Compound & System & Functional & Remark & Static sublimation energy (no vibrations) [kJ/mol] & Sublimation enthalpy at 298 K (estimated as the static energy minus 2RT) [kJ/mol] \\
\hline
the sublimation Ti2(C8H13O3)2(OiPr)6(s) → Ti2(C8H13O3)2(OiPr)6(g) (C8H13O3 has SMILES CC([O-])=CC(=O)OC(C)(C)C) & molecular crystal, space group P-1, 2 formula units per primitive cell, hypothetical packing copied from the Zr analogue & r2SCAN+rVV10//rev-vdW-DF2 & the same calculation in rev-vdW-DF2 missed its lab check on differences between like compounds & 170.2 & 165.3 \\